Computed values

Crystal	Symmetry	Case	Functional	Remark	Result
Cu3ZnRuIr3Te16	R-3	-	r2SCAN+rVV10	-	density 8.76 g/cm³; energy above competing phases 61 meV/atom; cohesive energy 3.68 eV/atom; states at Fermi level 0.34 per eV per atom
PbSnP2S6	P2_1, #4	-	r2SCAN	-	energy of formation -0.5 eV per atom
In2Se2S	I41/amd	interstitial Ag	r2SCAN+rVV10	may include the filling of a band	binding energy of one added Ag atom 0.13 eV
(100)-oriented Ba2WO3F4 surface	Cc, #9	-	r2SCAN+rVV10	-	surface energy 0.7 J/m²
RaSiC3	P6/mmm, #191	-	r2SCAN	-	bulk modulus 100 GPa
GeSi7O16	P3_121, #152	-	r2SCAN	-	net moment 0.0 μB per atom
Ti3Ga2Sn	Immm	-	r2SCAN	-	energy of formation -0.4 eV per atom
NaMg16Zn15HTe31	Cm	(11-1) surface	r2SCAN	-	surface energy 0.3 J/m²
Y2Ac3Al3O12	Ia-3d, #230	-	r2SCAN	-	volume 14 Å³ per atom
Sr8Ti7SiO24	Pm-3m, #221	-	r2SCAN	-	net moment 0.0 μB per atom
Ti35N36	P2/m, #10	-	r2SCAN	-	bulk modulus 290 GPa
(10-11)-oriented Ba4RhPd3 surface	P-3m1, #164	-	r2SCAN	-	surface energy 0.6 J/m²
CsCdAs	P6_3/mmc, #194	-	r2SCAN	-	bulk modulus 28 GPa
Ba5NiBi2	Pbam	(100) surface	RPBE	-	adsorption energy of whole N2 in RPBE -0.69 eV
RbCa23BiZr3O32	Cm	-	r2SCAN0	-	energy above competing phases 31 meV/atom
barium divanadate (Ba2V2O7)	P-1, #2	-	a fit to the RPA's screening (on r2SCAN's bands)	-	inverse range of the screening 1.34 Å⁻¹
Mg3Zn15Ge2F40	P-1	-	derived from HSE06, and from the study of self-trapping (r2SCAN, with the carrier's self-interaction removed), with any spin-orbit correction	-	computed band gap, with any spin-orbit shift, less the depth of the self-trapped hole's level 1.19 eV
manganese disilicide (MnSi2)	I4/mmm, #139	-	r2SCAN	-	volume 12 Å³ per atom
calcium dioxide (CaO2)	C2/c, #15	(10-1) face	r2SCAN+rVV10	-	surface energy 0.7 J/m²
Dy2Au2Sn	P4_2/mnm, #136	-	r2SCAN	-	bulk modulus 88 GPa
BaHgSe2	I4/mcm	(112) surface	the study of adsorption in HSE06+D4 (starting from r2SCAN+rVV10's structures)	-	adsorption energy of O by HSE06+D4 1.69 eV; adsorption energy of S by HSE06+D4 0.45 eV; adsorption energy of O less that of S by HSE06+D4 1.24 eV
Ba2Pt2ZnIn	P-4m2, #115	-	r2SCAN	-	shear modulus 10 GPa; Young's modulus 28 GPa
Pr2Si2S7	P2_1/c, #14	-	r2SCAN	-	bulk modulus 36 GPa
ScAlSF4	P4/mmm, #123	-	r2SCAN	-	shear modulus 67 GPa; Young's modulus 169 GPa